DFT results

interstitial H near the SiO₂/4H-SiC interfaces on both polar faces (model 3), SiO₂/4H-SiC interface 1 (Si face, (0001)), 4.9 Å into the 4H-SiC, bonded to 1 C and 1 Si for q = +1, to 3 Si for q = -1; DFT (r2SCAN) (remark: one site in one model; a metastable level in HSE06; the same calculation in HSE06 missed its lab check); transition level above valence band of 4H-SiC (+1/0) 1.95 eV; transition level above valence band of 4H-SiC (0/-1) 0.91 eV